DFT results

* single fluorine adatom on a free-standing 2H-WSe2 monolayer compressed biaxially by 2%: rev-vdW-DF2 most stable charge with Fermi level in mid gap -1 e